r2SCAN meta-GGA predicts that Au<sub>4</sub>In<sub>4</sub>SnSb<sub>3</sub> in Amm2 has a ρ<sub>calc</sub> of 9.569 g cm⁻³, an average nearest-neighbour interatomic distance of 2.863 Å, a lattice parameter a of 4.669 Å, a unit cell dimension b of 9.628 Å, a cell parameter along the c axis of 13.36 Å and an average distance d<sub>avg</sub> from Sn to the 4 nearest atoms of 2.970 Å.
DFT (PBEsol) gives a (11-20)-oriented CdHgZnTe<sub>3</sub> surface in P3m1 (6.7-Å-thick slab) an electron affinity of 3.83 eV.
r2SCAN meta-GGA gives Pb6C4SnGe in C2 a calculated band-gap energy of 0.00 eV.
DFT (PBEsol) predicts that a neutral missing tin atom in PbSn<sub>2</sub>SSe<sub>2</sub> in P-3m1 (calculated in a cell of 24 atoms) has a calculated gap between the highest occupied and lowest unoccupied levels of 0.000 eV.